Calculated properties

Q: What does HISS give for a Ga vacancy with added 2 H near the interface of Al2SiO5 on GaN(0001) (3.5 Å into the GaN from interface 1, the Ga face, (0001), of GaN against Al2SiO5) (remark: one site in one model; the defect moves or rebonds away from this site; includes a wider rearrangement of the stack; not checked against measurements)?
A: The energy to remove 2 H atoms to the free-atom limit, Fermi level at the GaN midgap is 9.11 eV.

Task: estimate the ωB97M-V//r²SCAN+rVV10 result for SiMe3(NHSiMe3) adsorbed on hydroxylated monoclinic HfO2(001), with 7.6 bridging OH per nm² (associative (non-dissociative) adsorption at 0.95 nm⁻²) (remark: not checked against measurements).
Answer: adsorption energy (negative if bound) -1.08 eV

Q: What does CCSD(T)//ωB97X-D3(BJ) give for the gas-phase conversion of SiH2ClOH to SiH2(OH)2 via protonolysis by H2O with release of HCl (remark: the same calculation in ωB97M-V missed its lab check on activation energies)?
A: The 298 K activation enthalpy for the singlet channel measured from the separated-reactant asymptote is 69.6 kJ/mol.

Task: estimate the hybrid DFT (HSE06) result for Sb in the Ge dangling-bond site backed by two Ge and one O, near the interface between GeO2 and Ge(001) (z = 0.8 Å into Ge, with z = 0 at interface 1) (remark: one site in one model; not checked against measurements).
Answer: passivation reaction energy (negative if exothermic) exchanging atoms with rhombohedral Sb and Ge (Fermi level at mid-gap of Ge) -0.37 eV

Q: What does r²SCAN+rVV10 give for the reaction Ga-O + H2 → Ga-H + H-O of one molecule with one Ga-O bond in Ga2O3 with an amorphous structure (one bond chosen as representative, 1.87 Å long, coordination 4 O at the attacked Ga and 3 Ga at the leaving O, angles to the bond at that O 111° and 121°) (remark: barely checked against measurements; a learned potential made the glass; other bonds change too; probably about 0.2 eV too low, to judge by coupled cluster on molecules; the search is unsure in glasses with a metal; reducing the cations instead may be far more favourable)?
A: The transition-state energy relative to the gas-phase molecule and pristine glass is 2.23 eV and the E_TS − E(lowest state of the molecule beside the bond) is 1.23 eV.

Task: estimate the optB88-vdW//rev-vdW-DF2 result for AlHI2 adsorbed on Al-terminated D023-ZrAl3(110) (remark: the same calculation in rev-vdW-DF2 missed its lab check).
Answer: adsorption energy E_ads (negative = bound) -2.51 eV and formation energy referenced to solid Al and gas-phase HI and H2 -4.15 eV

Task: estimate the DFT (LDA) result for calcium-doped Hf0.5Zr0.5O2, antipolar orthorhombic phase (Pbca), 6.25% of cation sites doped, 3.12% of oxygen sites vacant as compensation (in-plane lattice fixed to the polar phase's (001) plane at 0% biaxial strain, most stable orientation of this phase, one Hf15Zr15Ca2O62 special quasirandom structure) (remark: not checked against measurements).
Answer: shortest pseudocubic lattice parameter 5.002 Å, intermediate-length cell edge in the pseudocubic setting 5.044 Å and largest of the three pseudocubic cell lengths 5.201 Å

Q: What does TASK give for a vacant O site with NH introduced, near the interface of amorphous SiO2 on amorphous InGaZnO4 (a-InGaZnO4 side of interface 1, d = 1.3 Å) (remark: one site in one model; a metastable level in HSE06; the glass itself may hold the carrier; the passivant doesn't stay bonded at the defect; the defect moves or rebonds away from this site; includes a wider rearrangement of the stack; an unsure charge correction; the same calculation in HSE06 missed its lab check)?
A: The E(+5/+4) − E_V, with E_V of amorphous InGaZnO4 is 1.87 eV.

Task: estimate the r²SCAN+rVV10 result for an isolated slab of 6 cation layers cleaved from bulk rutile SnO2 (P42/mnm) along the (110) plane (p(2×1), clean surfaces, 2 Ga on Sn sites plus 1 O vacancy per 43 Å², dopants one cation layer below the surface) (remark: this method missed its lab check).
Answer: Ga segregation energy from the middle of the slab, negative values favourable 0.035 eV per Ga

Q: What does r²SCAN+rVV10 give for an F atom (in F5Mo; bonded to Mo, and to Cu of the surface; F-Mo 1.94 Å, F-surface Cu 2.14 Å; one of 2 alike) of the adsorbed product of the step MoF6 → MoF5* + F* on clean Cu(111) surface (adsorption density 1.14 nm⁻²) (remark: may be in another magnetic state; the product may have lower forms)?
A: The height h above the top non-H atom of the adsorbate-free slab is 2.2 Å.

Q: What does PBEsol with a finer k-mesh on r²SCAN+rVV10 geometries give for the TaN/o-Hf0.5Zr0.5O2/TaN stack in short circuit ((001)-oriented Pca2_1 film, Ta-terminated (111) electrodes) (t = 8 cation layers, ordered alloy, B1 TaN strain-matched to the film, abrupt monodomain model, P = 0 for cubic fluorite, 1/2 excess F per outermost cation at the top interface, P pointing from top to bottom) (remark: not checked against measurements; an electrode reconstructed; an electrode reconstructed in the reference capacitor; includes any change in the interface's reconstruction)?
A: The energy change from the stoichiometric interface (relative to F2 at 0 K, uncorrected) is -3.83 eV per F added.

Task: estimate the rev-vdW-DF2 with HSE06 band edges result for Pd on Al's site in luzonite Ga3AlAs4 in P-43m (an ordered alloy, with the pure elements as reservoirs) (remark: not checked against measurements).
Answer: energy of defect formation with the Fermi level at the gap centre 2.23 eV and lowest-formation-energy charge state at midgap 0.00 e

Q: What does hybrid DFT (HSE06) give for P vacancy near the pseudomorphic In0.5Ga0.5As/InP(001) interface (5.2-Å depth into InP relative to interface 1, bonded to 4 In atoms) (remark: one site in one model; one charge is only metastable; this method missed its lab check)?
A: The E_T,vert(+3→+2) − E_V(In0.5Ga0.5As) is 0.41 eV, the Franck-Condon shift in the final state of the +3 → +2 charge transition is 0.45 eV and the ΔQ = (Σ m_i ΔR_i²)^½ between charge states +3 and +2 is 7.3 amu^½ Å.

Task: estimate the optB88-vdW//rev-vdW-DF2 result for the reaction Al(Me-amd)Cl* → Al(Me-amd)* + Cl* on Al/Cu-terminated θ-CuAl2(101) (Me-amd: N,N'-dimethylacetamidinate) (remark: the same calculation in rev-vdW-DF2 missed its lab check).
Answer: activation energy from the adsorbed reactant 0.38 eV

Q: What does DFT (r2SCAN) give for Cl diffusion along the Σ11 symmetric tilt grain boundary of fcc Rh with boundary plane (113) and tilt axis [1-10] (remark: this method missed its lab check)?
A: The E_segr vs the solute in its ground-state site in bulk Rh (<0 = bound) is -0.81 eV.

Task: estimate the optB88-vdW//rev-vdW-DF2 result for SiHCl3(ads) → SiHCl2(ads) + Cl(ads) on TaSi2(10-12) (Si termination, Br precoverage 7.9 nm⁻²) (lateral cell area: 1.53 nm²) (remark: the same calculation in rev-vdW-DF2 missed its lab check on clean surfaces' barriers; the layer has a lower arrangement that the search missed; the surface itself rearranges; the layer rearranges into a higher form than its reference, and a lower one may exist; may include a further rebuilding of the surface; only an estimate, as no saddle converged; it binds differently on the clean surface).
Answer: transition-state energy relative to that on the clean surface, both referenced to the gas phase 1.98 eV